First-principles data

When the (11-20) facet of Hg (P6/mmm, no. 191) (slab thickness = 14.0 Å) is calculated with PBEsol, the vacuum work function is 4.26 eV. Experiment gives Hg (solid) a work function of 4.49 eV (bulk, stated for liquid or solid). We ran PBEsol on a (10-10) film of NbN (with a thickness of about 10 Å) and found that its vacuum work function is 3.75 eV. We ran RPBE on the (001) facet of rock salt HfN (slab thickness = 13.6 Å) and found that its vacuum work function is 1.80 eV. As measured, HfN (Fm-3m) has a work function of 3.7 eV. We ran PBE on the (100) facet of TaNiAl2 (I-4m2, no. 119) (slab thickness = 7.6 Å) and found that its vacuum work function is 4.12 eV. When the (100) facet of NiFe (C2/m, no. 12) (slab thickness = 4.1 Å) is calculated with PBEsol, the vacuum work function is 4.99 eV. When the (010) facet of ordered CGe0.5Si2.5 (Cm, no. 8) (slab thickness = 7.1 Å) is calculated with PBE, the vacuum work function is 4.34 eV. We ran PBEsol on the (110) facet of WGeSi (I4mm, no. 107) (slab thickness = 9.2 Å) and found that its vacuum work function is 4.44 eV. When the (100) facet of ordered Hf0.25Ti0.75 (Imm2, no. 44) (slab thickness = 4.5 Å) is calculated with revPBE, the vacuum work function is 2.57 eV. We ran PBEsol on the (11-20) facet of ZrTaC2 (R-3m, no. 166) (slab thickness = 8.0 Å) and found that its vacuum work function is 3.65 eV. We ran r²SCAN on a (110) film of RuIrSi2 (~15 Å thick, outermost Ru replaced by Pd) and found that its vacuum work function is 4.91 eV. We ran LDA on a sheet of NbSe2 (P63/mmc, no. 194) (number of layers: 1) and found that its vacuum work function is 5.19 eV. We ran PBE on a (100) film of TiSi2 (about 7 Å thick, with Hf for the outermost Ti) and found that its vacuum work function is 3.69 eV. We ran PBE on the (111) surface of Ir2P (Fm-3m) (6.5 Å film) and found that its vacuum work function is 4.91 eV. When neutral tellurium on the phosphorus site in a sheet of AsPTe3 (30-atom supercell) is calculated with r²SCAN, the vacuum work function is 3.96 eV. We ran LDA on the (11-20) facet of ZrMoCN (P3m1, no. 156) (slab thickness = 4.5 Å) and found that its vacuum work function is 3.95 eV. We ran PBEsol on a neutral Sb vacancy in a sheet of Sb2Se2Te (35-atom cell) (remark: doubtful) and found that its vacuum work function is 5.53 eV.